formula, case, method, remark, ΔE_seg from a substitutional site in bulk NiAl (negative = attractive) [eV]
Si substituting for Al at the Σ3 (111)[1-10] symmetric tilt grain boundary in CsCl-type NiAl, "substituting on the most open Al site, one solute atom per 0.57 nm²", r2SCAN meta-GGA, not checked against measurements, 0.33